triclinic As₂BiO₁₀Sb (P-1), neutral O-site vacancy (site 2 of 5), 28-atom simulation cell, with respect to the elemental phases; SCAN (remark: doubtful: it includes the strain energy of another functional's geometry); defect formation enthalpy ΔH_f 2.17 eV